{"compound": "O6Pb2RuSn", "space_group": "P4/mmm", "method": "PBEsol", "E_f [eV per atom]": -1.18}
{"compound": "N2WZr", "space_group": "P-6m2", "method": "MS2", "remark": "doubtful: it includes the strain energy of another functional's geometry", "E_f [eV per atom]": -0.76}
{"compound": "BaGaGeH", "space_group": "P3m1", "method": "r²SCAN", "E_f [eV per atom]": -0.59}
{"compound": "CrNb2Si6", "space_group": "C222", "method": "r2SCAN+rVV10", "remark": "doubtful: it includes the strain energy of another functional's geometry", "E_f [eV per atom]": -0.39}
{"compound": "MoSbS3", "space_group": "P3m1", "method": "PBE", "remark": "doubtful: it includes the strain energy of another functional's geometry", "E_f [eV per atom]": -0.09}
{"compound": "MoNa2O6Zr", "space_group": "R3", "method": "SCAN", "remark": "doubtful: it includes the strain energy of another functional's geometry", "E_f [eV per atom]": -2.67}
{"compound": "Se4TeZn5", "space_group": "I-4m2", "method": "r²SCAN", "E_f [eV per atom]": -0.78}
{"compound": "SSn3Te2", "space_group": "I4/mmm", "method": "rSCAN", "E_f [eV per atom]": -0.26}
{"compound": "Cd4HgTe5", "space_group": "Imm2", "method": "PBE", "E_f [eV per atom]": -0.41}
{"compound": "CoNi2Si6", "space_group": "I4/mmm", "method": "revPBE", "E_f [eV per atom]": -0.38}
{"compound": "AlCu", "space_group": "Pm-3m", "system": "P4/mmm starting geometry", "method": "WC", "E_f [eV per atom]": -0.18, "measured": "AlCu (η2, C2/m): formation enthalpy = -39.9 kJ/mol, or -0.207 eV/atom"}
{"compound": "Al3P2Sb", "space_group": "P3m1", "method": "LDA", "E_f [eV per atom]": -0.42}
{"compound": "Pb2Se3Sn", "space_group": "P-3m1", "method": "LDA", "E_f [eV per atom]": -0.51}
{"compound": "Sr2PbSnO6", "space_group": "P4/mmm", "method": "MACE-MPA-0 (machine-learned potential)", "E_f [eV per atom]": -2.04}
{"compound": "BiNaSeTe", "space_group": "P3m1", "system": "P3m1 ordering, 50% unlike pairs", "method": "PBE", "E_f [eV per atom]": -0.48}
{"compound": "RuW7", "space_group": "Im-3m", "method": "SevenNet-l3i5 (machine-learned potential)", "E_f [eV per atom]": 0.03}
{"compound": "Al2LaLuO6", "space_group": "P-3m1", "method": "MACE-MPA-0+D3(BJ) (machine-learned potential)", "E_f [eV per atom]": -3.41}
{"compound": "AlAsBSb", "space_group": "R3m", "method": "rSCAN", "E_f [eV per atom]": 0.28}
{"compound": "MoReSe4", "space_group": "P-6m2", "method": "PBE+D3(BJ)", "E_f [eV per atom]": -0.39}
{"compound": "HgPbSe2", "space_group": "R-3m", "method": "MACE-MPA-0 (machine-learned potential)", "E_f [eV per atom]": -0.30}
{"compound": "Gd2Si2Sn", "space_group": "P4/mbm", "method": "PBE+U", "E_f [eV per atom]": -0.64}
{"compound": "IrPt2", "space_group": "Immm", "method": "r²SCAN", "remark": "doubtful: it includes the strain energy of another functional's geometry", "E_f [eV per atom]": 0.10}
{"compound": "IrO6SnSr2", "space_group": "P4/mmm", "method": "SevenNet-0 (machine-learned potential)", "E_f [eV per atom]": -1.87}
{"compound": "Hg3SeTe2", "space_group": "P3m1", "method": "PBE", "E_f [eV per atom]": -0.17}